Calculated properties

Q: What does r2SCAN-D4//ωB97X-D3(BJ) give for the gas-phase dissociative ionization e⁻ + BMe3(NMe3) → BMe2(NMe3) + CH3⁺ + 2 e⁻ (remark: not checked against measurements)?
A: The thermodynamic threshold (T = 0 K) is 13.80 eV.

Q: What does r2SCAN+rVV10 give for the band of the bend of SiH bonded to three Si (2 modes per cell) at the reacting site after the step GeH4(g) → GeH3* + H* (at two neighbouring top atoms (bare Si and bare Si)) on otherwise hydrogen-terminated Si(111) surface (simulation cell of 1.2 nm²) (remark: not checked against measurements; this method's intensities are noisy on Si and Ge, and weak ones by twofold or more; the product may have lower forms)?
A: The integrated IR absorption intensity per cell, polarised along the surface normal is 0.0 km/mol.

Q: What does r2SCAN+rVV10 give for rock salt GaN with compensating vacancies on 2.08% of the cation sites and compensating vacancies on 2.08% of the N sites (stress-free, Ga47N47 cell) (remark: this method missed its lab check)?
A: The total energy difference with respect to the wurtzite phase is 780.0 meV per formula unit.

Q: What does PBEsol ΔSCF on r2SCAN+rVV10 geometries give for a Cl atom (in Cl3Hf; bonded to Hf; Cl-Hf 2.35 Å) of reacted HfCl4 (split into Cl3Hf (on Al and O) and Cl (on Al)) on bare, unpassivated amorphous Al2O3 (at a coverage of 0.90/nm²) (remark: not checked against measurements; one small patch, and a learned potential made the glass; other products may be lower)?
A: The chemical shift ΔEb of the chlorine 2p3/2 binding energy relative to chlorine bonded to hafnium in HfCl4 vapour is -1.16 eV.

Task: estimate the HSE06-D3(BJ)//r2SCAN+rVV10 result for the reaction N-H* + Hf(NMe2)4 → N-Hf(NMe2)3* + HNMe2 (first ligand exchange) on amorphous Si3N4 with 4.3 NH2 and 4.3 NH per nm² (surface supercell of 1.16 nm²) (remark: not checked against measurements; a more strongly bound state lies off this path; one patch of a glass that a learned potential made).
Answer: E_ads before reaction (negative = bound) -1.25 eV

Task: estimate the PBE0-D3(BJ)//ωB97X-D3(BJ) result for the electron-attachment-induced fragmentation of vapor-phase Mo(CF3)F5 into Mo(CF3)F4⁻ and neutral F (remark: not checked against measurements).
Answer: thermodynamic threshold (T = 0 K) -0.23 eV

Task: estimate the HSE06 + Boltzmann transport with a constant mean free path result for BaPt4Ge12 (Im-3) (r2SCAN structure) (remark: not checked against measurements).
Answer: transverse ordinary magnetoresistance Δρ/ρ0 (three-axis mean, B × mean free path = 100 T·nm) 5.2 %, transverse ordinary magnetoresistance Δρ/ρ0 (three-axis mean, B × mean free path = 1000 T·nm) 120 %, orbital Δρ∥/ρ0 averaged over three axes at Bℓ = 100 T·nm 2.6 % and orbital Δρ∥/ρ0 averaged over three axes at Bℓ = 1000 T·nm 36 %

Q: What does r2SCAN+rVV10 give for the etch step (*Si)GeH3 + *Si-H → *Si + *Si + GeH4(g) (GeH4 leaving, with a neighbour's H; once the site has reacted with 2 H2) on Si0.5Ge0.5(100)(2×1) with two H per dimer (one on each atom) (scission of the 2.39 Å bond at the Ge with starting bonds Ge-H 1.53, 1.53, 1.54 Å and Ge-Si 2.39 Å, in-plane cell area 1.22 nm²) (remark: one random arrangement of the alloy)?
A: The change in outward dipole moment per cell from the initial surface to the transition state is 0.03 e Å, the Hirshfeld partial charge on the reacting germanium in the transition state is 0.21 e and the Hirshfeld partial charge on the reacting hydrogen in the transition state is -0.08 e.

Q: What does r2SCAN ΔSCF give for a F–B defect pair (F_C–B_Si) in 4H-CSi (4H polytype, charge 0, on the C site with 4 Si at 1.89 Å and the Si site with 4 C at 1.89 to 1.90 Å, atom: B with 3 C at 1.64 to 1.66 Å, part of the defect) (remark: such values missed their lab check, which had only other elements)?
A: The B 1s XPS chemical shift vs. B on the Si site (q = -1) is 0.98 eV, the B 1s initial-state CLS vs. B_Si (q = -1) is 1.01 eV and the final-state contribution to the B 1s core-level shift relative to B on the Si site in charge state -1 is -0.03 eV.

Q: What does CCSD(T)//ωB97X-D3(BJ) give for the gas-phase ion-pair formation e⁻ + InMeI2 → InI2⁻ + CH3⁺ + e⁻ (remark: not checked against measurements)?
A: The thermodynamic threshold (T = 0 K) is 9.01 eV.

Q: What does r2SCAN-D4//ωB97X-D3(BJ) give for the gas-phase ion-pair formation e⁻ + AlH(OEt) → AlH⁻ + OEt⁺ (rearranged) + e⁻ (remark: not checked against measurements)?
A: The thermodynamic threshold (T = 0 K) is 9.56 eV.

Task: estimate the transition-state theory on rev-vdW-DF2//r2SCAN+rVV10 result for the reaction MoO2Cl2 → MoOCl2* + O* at a full inhibitor layer of butanethiol (bound by BuSH → C4H9S* + ½ H2; 6.1 per nm²) on pristine Co(0001) (1.47 nm² slab cell, gas phase at 10 Pa) (remark: not checked against measurements; from a constrained structure, not a true saddle; the inhibitors move aside, over an unknown barrier; the product can fall back, so it assumes a further step that takes 1 s; the top may be a constrained point on the way into the layer; with estimated vibrations).
Answer: log10(r_net / s⁻¹) per site at 250 °C, competing reactions neglected -24.4, log10(r_net / s⁻¹) per site at 400 °C, competing reactions neglected -21.9 and log10(r_net / s⁻¹) per site at 550 °C, competing reactions neglected -20.3

Task: estimate the DFT (PBEsol) result for monoclinic (P21/c) HfO2 with Y on 6.25% of the cation sites and compensating vacancies on 1.56% of the O sites (clamped to the polar phase's (001) plane at -2% biaxial strain, in its own lowest orientation, one quasi-random Hf30Y2O63 cell) (remark: not checked against measurements).
Answer: shortest pseudocubic lattice parameter 4.932 Å, middle pseudocubic lattice parameter 5.136 Å and longest pseudocubic axis 5.363 Å

Q: What does transition-state theory on PBE0-D3(BJ) give for the gas-phase reaction In(NEt2)3 → InH(NEt2)2 + EtN=CHMe (remark: not checked against measurements)?
A: The log10 of the HPL rate constant k∞ in s⁻¹ at 200 °C is -2.9, the log10 of the HPL rate constant k∞ in s⁻¹ at 300 °C is -0.1 and the log10 of the HPL rate constant k∞ in s⁻¹ at 400 °C is 1.9.

Q: What does r2SCAN+rVV10//rev-vdW-DF2 give for Ta(NH2)Cl* → Ta(NH2)* + Cl* on the N-terminated ε-TaN(10-11) surface (remark: this method puts whole depositions too far uphill)?
A: The ΔEr (each adsorbed species calculated separately) is 0.25 eV.

Task: estimate the r2SCAN+rVV10 result for wurtzite AlN with B on 25% of the cation sites, with the dopants filling whole columns along c (stress-free, Al36B12N48 cell, uniform polarization reversal through the layered hexagonal structure).
Answer: V‡ per cation site 18.12 Å3, c/a ratio in the transition-state geometry 1.459 and computed electronic band gap (at the transition state) 2.2 eV

Task: estimate the scalar-relativistic PBE0 result for an isolated neutral Al–Y atom pair (lowest electronic state found, unrestricted calculation) (remark: unlike r2SCAN's).
Answer: twice the total spin projection (2S_z) at 2.2 Å 4

Task: estimate the PBEsol on r2SCAN geometries result for glide on (111) with slip vector 1/2[1-10] in cubic InSb (F-43m) (shuffle set) (remark: not checked against measurements).
Answer: unstable stacking-fault energy, also relaxed sideways 545 mJ/m²

Q: What does DFT (PBEsol) give for the Σ7 (321)[-111] symmetric tilt grain boundary in diamond-cubic Ge (remark: not checked against measurements)?
A: The W_sep (work of separation) is 1.68 J/m².

Q: What does DFT (r2SCAN) give for Ga migration by the interstitial mechanism in monoclinic ZrO2 (P21/c) (path: the lowest for long-range travel within one plane, charge +3) (remark: not checked against measurements)?
A: The migration energy barrier is 2.29 eV.

Task: estimate the LAK on r2SCAN geometries result for an H atom (neighbours Zn at 2.03 Å (which has 4 O), Zn at 2.06 Å (4 O); nearest O at 2.22 and 2.51 Å) with the most spin in its sphere at interstitial H (charge 0; as H on metal; nearest metals Zn at 2.0 Å, Zn at 2.1 Å, Ga at 2.8 Å, Zn at 2.9 Å and Ga at 3.0 Å) in amorphous In-Ga-Zn oxide (In:Ga:Zn = 2:2:1) (remark: a learned potential made the glass; this form is never the stable one in HSE06).
Answer: l = 0 component of the spin population in the atom's PAW augmentation sphere 0.308 electrons

Task: estimate the r2SCAN ΔSCF on r2SCAN+rVV10 geometries result for a surface Ru atom (bonded to 6 Al and 4 Ru, and to Br of the adsorbate; 0.1 Å above the adsorbate-free surface's top heavy atom; one of 4 alike) beside reacted Br2 (split into 2 × Br (on Ru)) on bare RuAl(110) (coverage 1.00 per nm²) (remark: its lab check passed, but had no case like this; its calibration, in a metal, may not carry over; other products may be lower).
Answer: Ru 3d5/2 core-electron binding energy (CEBE) from EF on a scale anchored to one measured line 278.74 eV

Task: estimate the B3LYP-D4/C-PCM result for the second transition state for Si–N bond cleavage in the SiCN cluster model Si(OH)3-NHCH3 by HF and H3O⁺ in aqueous solution (3 further explicit waters, etchant at 1 mol/L, its parts already together, associative path; at this point: Si-N breaks and H transfer).
Answer: silicon–nitrogen separation along the bond to the leaving group 2.852 Å and magnitude of the imaginary frequency ν‡ 67 cm^-1

Q: What does transition-state theory on r2SCAN+rVV10 give for the reaction [C6H5N]H* + MoO2Cl2 → [C6H5N]MoO2Cl* + HCl at a full inhibitor layer of aniline (bound by aniline + OH* → C6H6N* + H2O; 2.7 per nm²), less one molecule per cell, on amorphous MoO3 with 4.1 OH/nm² (model of the native oxide on Mo) (1.46 nm² slab cell, gas phase at 10 Pa) (remark: not checked against measurements; a structure isn't fully relaxed; from a constrained structure, not a true saddle; one patch of a glass that a learned potential made; with estimated vibrations)?
A: The log10 of the first-order pre-exponential factor for reaction of the adsorbed species in s⁻¹ at 400 °C is 13.2 and the log10 of the rate constant from the adsorbed state in s⁻¹ at 400 °C is 1.1.